When HfSi₄C₅(100) surface (I4̄) (3.5 Å thick film) is calculated with DFT (PBEsol), the WF is 4.42 eV.
We ran DFT (LDA) on a sheet of NbSnS4 (P2/m) (4 layers) and found that its WF is 5.99 eV.
When the (101̄0) surface plane of WN (tungsten mononitride) (P6₃mc) (10.1 Å thick film) is calculated with rSCAN, the WF is 4.95 eV. Experiment gives WN (phase not stated) a work function of 5 eV.
When the (11-20) surface of PtSTe (P3m1) (7.7 Å film) is calculated with DFT (PBE), the WF is 5.03 eV.
When face-centered cubic thorium(110) surface (10.5 Å thick film) is calculated with r2SCAN+SOC, the WF is 3.04 eV. In the lab, Th (Fm-3m) shows a work function of 3.41 eV.
We ran DFT (r2SCAN) on TiPtCuAl₃(010) surface (Amm2) (5.5 Å thick film) and found that its WF is 4.19 eV.
We ran DFT (LDA) on WMo₂(001) surface (I4/mmm) (9.4 Å thick film) and found that its WF is 4.20 eV.
When the (110) surface of rock-salt ZrN (Fm-3m) (8.1 Å film) is calculated with DFT (PBEsol), the WF is 2.97 eV. Experimentally, ZrN (Fm-3m) has a work function of 3.9 eV.
We ran DFT (LDA) on the (010) surface of TiTaAl4 (Amm2) (7.7 Å film) and found that its WF is 4.55 eV.
When SrSnP(100) surface (P4/nmm) (4.3 Å thick film) is calculated with PW91, the WF is 3.12 eV.
When Sc₃CoC₄(100) surface (Immm) (6.8 Å thick film) is calculated with DFT (LDA), the WF is 3.73 eV.
When the (110) surface of TaWMo2 (Fm-3m) (6.8 Å film) is calculated with DFT (PBEsol), the WF is 4.80 eV.
We ran DFT (LDA) on Ti₂NP(112̄0) surface (R3̄m) (7.9 Å thick film) and found that its WF is 4.31 eV.
When LaRu₂As₂(100) surface (I4/mmm) (8.4 Å thick film) is calculated with DFT (PBEsol), the WF is 4.10 eV.
We ran DFT (PBE) on a (10-10) film of NbN (about 8 Å thick, with Ta for the outermost Nb) and found that its WF is 3.96 eV.
When Zr₂SiGe(010) surface (Pmn2₁) (7.0 Å thick film) is calculated with DFT (r2SCAN), the WF is 2.64 eV.
When the (0001) surface of dhcp Al (P63/mmc) (4.6 Å film) is calculated with DFT (PBE), the WF is 3.92 eV. Experiment gives Al (fcc, Fm-3m) a work function of 4.2 eV (photoelectric).
When the (112̄0) surface plane of HfC (hafnium(IV) carbide) (P6₃mc) (3.8 Å thick film) is calculated with DFT (LDA), the WF is 3.59 eV. When HfC (Fm-3m) is measured, the work function is 4 eV.
When TaW(010) surface (Cmmm) (13.9 Å thick film) is calculated with DFT (PBE), the WF is 4.76 eV.
When the (11-20) surface of CoPdNi (P3m1) (7.8 Å film) is calculated with DFT (PBE), the WF is 4.53 eV.
We ran DFT (PBEsol) on a (112̄0)-oriented film of HfSn (thickness of about 8 Å, with substitution of the outermost Hf by Rh) and found that its WF is 4.31 eV.
We ran rVV10 on a sheet of rhombohedral graphite (C) (R-3m) (3 layers) and found that its WF is 4.33 eV. Measurements on C (graphene) find a work function of 4.5 eV (monolayer, neutral graphene).
We ran rVV10 on a free-standing 2D crystal of GeMoO₃ and found that its WF is 4.88 eV.
We ran DFT (r2SCAN) on Ti₂NbCN₂(010) surface (Imm2) (8.6 Å thick film) and found that its WF is 2.97 eV.